First-principles data

Crystal  Space group  Case  Functional  Remark  Result
Mg3Ru3Ga2B  P31m, trigonal  -  BEEF-vdW  -  average DOS within approximately ±0.4 eV of the Fermi level 0.542 states/eV per atom
Mn3Ir  Pm-3m  -  MACE-MPA-0 (machine-learned potential)  -  formation energy from the elements -0.18 eV/atom
Rh4Co(10-11)  R-3m, rhombohedral  9.2-Å-thick slab  MACE-MPA-0 (machine-learned potential)  -  γ_surf 2.21 J/m2
ordered Sc0.5Al0.5N  P2/m, monoclinic  neutral N vacancy defect (VN) (site 3 of 4), supercell size: 24 atoms, reference: pure elements  DFT (LDA)  doubtful: it includes the strain energy of another functional's geometry  E_form 4.18 eV
InAl5P4Sb2  P3m1, trigonal  Ga at the Al position (GaAl) (site 1 of 5), substituted fraction x = 1/15  DFT (r2SCAN)  -  substitution energy 0.49 eV
PtCu6  R-3m  -  r²SCAN+D3(BJ)  -  formation energy from the elements -0.04 eV/atom
Mg2SbAsTe4Br2  Cm  -  MACE-MPA-0 (machine-learned potential)  -  V/N 33.4 Å^3/atom
Ca2Cu2Ga(100)  Immm, orthorhombic  8.5-Å-thick slab  DFT (r2SCAN)  -  mean NN distance 2.676 Å; film thickness (nucleus to nucleus) 6.674 Å; shortest interatomic distance 2.444 Å